Calculated properties

At the PBEsol level, the band of the Hf-N stretch of NH2 bonded to Hf (mixed with the rock of NH2 bonded to Hf; one mode per cell) at the reacting site after the step O-HfI3* + NH3 → O-HfI2(NH2)* + HI (earlier: HfI4 binds at O-H and loses I as HI) on SiO2(101) (α-cristobalite, 4.9 single silanols/nm²) (1.6 nm² per periodic cell) (remark: such values missed their lab check in r2SCAN+rVV10; another conformer than in r2SCAN+rVV10; the product may have lower forms) shows a harmonic normal-mode frequency of 588 cm⁻¹.